DFT results

## second intermediate in the aqueous oxidation of the Ge-Ge bond of Ge(OH)F2-GeH3 (a cluster model of germanium) by peracetic acid, 3 further explicit waters, etchant at 1 mol/L, multistep oxidation; at this point: with the bond broken and nothing in its place
B3LYP-D4/C-PCM results
Ge–Ge distance to the leaving group: 5.466 Å

## second transition state in the aqueous cleavage of the Ge-Ge bond of Ge(GeH3)(OH)2-GeH3 (a cluster model of germanium) by HF, 6 further explicit waters, etchant at 1 mol/L, associative path; at this point: Ge-Ge breaks
B3LYP-D4/C-PCM results
Ge–Ge distance to the leaving group: 3.598 Å
magnitude of the imaginary wavenumber: 40 cm^-1

## intermediate in the aqueous cleavage of the Ge-Ge bond of Ge(GeH3)(OH)2-GeH3 (a cluster model of germanium) by HF2⁻, 2 further explicit waters, etchant at 1 mol/L, direct path with no adduct; at this point: with the bond broken and a new group on the center
B3LYP-D4/C-PCM results
Ge–Ge distance to the leaving group: 4.188 Å
length of the new Ge-F bond: 1.791 Å
angle of the new bond relative to the bond to the leaving group: 135 °

## second transition state in the aqueous oxidation of the Ge-Ge bond of Ge(OGeH3)(GeH3)2-GeH3 (a cluster model of germanium under its native oxide) by HO2⁻, 3 further explicit waters, etchant at 1 mol/L, multistep oxidation; at this point: Ge-O forms, Ge-Ge breaks and O-O breaks
B3LYP-D4/C-PCM results
Ge–Ge distance to the leaving group: 2.660 Å
magnitude of the imaginary wavenumber: 499 cm^-1